Calculated properties

scheelite hafnium germanate, external pressure of 20 GPa by r²SCAN (remark: doubtful) => hole mass (harmonic mean over directions) 3.731 m_e
HfMoN2 in P-3m1 by SevenNet-l3i5 (machine-learned potential) (remark: without LO-TO splitting) => highest zone-center phonon 553 cm-1
SICl in R-3, rhombohedral by PBEsol => volume 35.7 Å³/atom
TiTe2, sheet, on the lattice of MoTe2 by PBE => work function 4.52 eV
K2SbNbO6 in P4/mmm, tetragonal, external pressure of 20 GPa by PBEsol => lattice constant a 3.867 Å, lattice constant c 7.703 Å, density 5.607 g/cm³, mean distance to the nearest neighbour 2.088 Å, shortest distance from O to its first shell of neighbours 1.925 Å, longest distance from O to its first shell of neighbours 1.933 Å
NbCo2Cu in P3m1, trigonal by PBE => density of states within about 0.2 eV of the Fermi level 0.892 states/eV per atom, mean Fermi velocity 3.132 10⁵ m/s, spin polarisation near the Fermi level -47.63 %, largest spin moment on one atom 1.698 μB
ordered MnSe0.5Te0.5 in P-6m2, hexagonal by PET-OMat-S (machine-learned potential) => lowest optical phonon at the zone centre (negative if imaginary) 108.8 cm⁻¹
NbTiO4 in Pmn21, orthorhombic, lattice parameters set to NbWO4 values by PBE => calculated band gap 0.00 eV